DFT results

We ran one-shot HSE06 on r2SCAN+rVV10 orbitals and geometries on an unsupported 13-cation-layer slab model of the rutile (P42/mnm) GeO<sub>2</sub> (001) surface (zero adsorbate coverage) (remark: not checked against measurements) and found that its surface energy (mean of both faces) is 2.19 J m⁻² and its ΔE vs. bulk rutile (P42/mnm) is 408.1 meV per cation.

When the reaction O(surface) + 1/2 S2(g) → S(surface) + 1/2 O2(g) on rearranged form of bare β-Ga2O3(010), after replacing 7.3 O per nm² by S (periodic surface cell, 1.37 nm² in area) is calculated with HSE06//r2SCAN+rVV10 (remark: not checked against measurements; a rebuilt layer, which a real surface needn't reach), the mean energy of reaction for building up this coverage from zero is 0.86 eV.

When a Zn atom (bonded to 5 O; to 4 O without the defect; 3.68 Å from the defect) at interstitial H (charge -1; as a hydroxyl; nearest metals Zn at 2.4 Å, Ga at 2.5 Å, Ga at 2.7 Å, Zn at 2.9 Å and Zn at 2.9 Å) in InGaZnO<sub>4</sub> with an amorphous structure is calculated with HSE06 on r2SCAN geometries (remark: such values missed their lab check; a learned potential made the glass; it may ionize in a larger cell; metals trap two of the electrons, and in HSE06 such forms are almost never as stable as charge +1; the sign means little, as η is near 1), the nuclear quadrupole coupling constant C_Q of ⁶⁷Zn is -23.0 MHz.

We ran DFT (r2SCAN) on an In atom (bonded to 5 O; 3.67 Å from the defect) at an O vacancy holding one H (charge +1; as H on metal; the missing O was bonded to 3 In and 1 Zn; nearest metals In at 2.0 Å, In at 2.2 Å, Zn at 2.2 Å, In at 2.7 Å and In at 3.5 Å) in amorphous oxide with a metal composition of In:Ga:Zn = 5:1:3 (remark: not checked against measurements; a learned potential made the glass; without the cell's charged background, about 0.2 eV higher per unit of positive charge; with the core hole its sign may differ) and found that its initial-state In 1s binding energy relative to the average for indium in the defect-free film is -0.26 eV and its initial-state In 1s core-level binding energy shift relative to the same atom in the defect-free structure is -0.07 eV.

When the aqueous oxidation of the Ge-H bond of Ge(GeH3)3-H (a cluster model of germanium) by peracetic acid (3 further explicit waters, etchant at 1 mol/L, one-step oxidation) is calculated with PBE0-D3(BJ)/SMD//B3LYP-D4 (remark: this method missed its lab check; the change with temperature is unreliable; B3LYP-D4 and ωB97M-V disagree, so the saddle may be misplaced; ωB97M-V's barriers for Ge and SiGe are far above those from measured etch rates), the per-bond log10 TST rate (rate in s⁻¹) for 1 M etchant at T = 80 °C is -1.7.

When an In atom (in CH3In; bonded to C, and to 3 Ir of the surface) of reacted InMe3 (split into CH3In (on Ir) and 2 × CH3 (on Ir)) on clean (111) surface of iridium (surface coverage 0.98 nm⁻²) is calculated with PBEsol ΔSCF on r2SCAN+rVV10 geometries (remark: its lab check passed, but had no case like this; its calibration, in a metal, may not carry over; other products may be lower), the Fermi-referenced In 3d5/2 XPS binding energy calibrated to a single measured peak is 443.82 eV.

We ran r2SCAN-D4/SMD//B3LYP-D4 on the aqueous cleavage of the Sn-O bond of Sn(CH3)(OH)2-OSn(OH)2CH3 (a cluster model of a tin-oxo resist) by two HF (route starting with metal binding of the new group, in 1 M pre-associated etchant with 3 extra explicit solvent waters) (remark: this method missed its lab check; the change with temperature is unreliable; the metal has fewer neighbors than in many solids, so may react far more easily than its film; the metal may hold too few waters; ωB97M-V's barriers on metals are below measured ones; forms with a further bridge, which can be much lower, were left out) and found that its log10 of the Eyring rate constant per bond (s⁻¹) at 80 °C and 1 M preassociated etchant is 7.2.

When a pair of neutral Ti and Y atoms in vacuum (lowest electronic state obtained, classical binary collision, repulsive part of the potential only, energy in the centre-of-mass frame) is calculated with scalar-relativistic CCSD(T) (remark: not checked against measurements; less sure, as one determinant describes the pair poorly), the momentum-transfer cross section at 100 eV is 4.03 Å², the momentum-transfer cross section at 300 eV is 2.48 Å², the momentum-transfer cross section at 1000 eV is 1.30 Å² and the momentum-transfer cross section at 3000 eV is 0.637 Å².

We ran transition-state theory on rev-vdW-DF2//r2SCAN+rVV10 on trichloro(cyclopentadienyl)hafnium adsorbed on a full inhibitor layer of (dimethylamino)trimethylsilane (bound by SiMe3(NMe2) + H* → SiC3H9* + C2H7N; 2.8 per nm²) on amorphous SiO<sub>2</sub> film surface with an areal OH density of 4.1/nm² (cell footprint 1.45 nm², gas pressure set to 10 Pa) (remark: not checked against measurements; one patch of a glass that a learned potential made; the slab has a lower form; with estimated vibrations) and found that its log₁₀ of the equilibrium fractional surface coverage of the undissociated molecule at 250 °C, reactions excluded is -10.0.

We ran RPBE on rescaled PBEsol geometries on a freestanding [111]-oriented nanowire, 0.64 nm in diameter, of CoAl (cobalt aluminide) (Pm-3m) (14 atoms per unit cell, composition Al<sub>7</sub>Co<sub>7</sub>) (remark: not checked against measurements) and found that its excess energy with respect to bulk at 0 K is 1.045 eV per atom and its excess energy per unit nominal surface area at 0 K is 2.30 J m⁻².

We ran DFT (r2SCAN) on an O vacancy near the interface of amorphous HfO2 on amorphous InGa3Zn2O8 (0.7 Å into the amorphous InGa3Zn2O8 from interface 1, total charge +2, reaction: H in the O vacancy + H on a nearby anion → the vacancy + H2) (remark: one path at one site in one model; the H2 is bound to the site; the reactants have a lower arrangement; not checked against measurements) and found that its E<sub>a</sub> (forward) is 1.03 eV.

When an O atom (bonded to 2 Ga and 1 Zn; 3.97 Å from the defect) at interstitial H (charge -1; as H on metal; nearest metals Zn at 1.6 Å, Zn at 1.7 Å, Zn at 2.4 Å, Zn at 2.8 Å and Ga at 3.5 Å) in amorphous Ga-Zn oxide (Ga:Zn = 2:1) is calculated with DFT (r2SCAN) (remark: such values missed their lab check; a learned potential made the glass; usually not the lowest form at this charge; includes a lasting rearrangement of the glass), the ¹⁷O NMR quadrupolar coupling parameter C_Q is 5.15 MHz and the quadrupolar asymmetry parameter η<sub>Q</sub> is 0.75.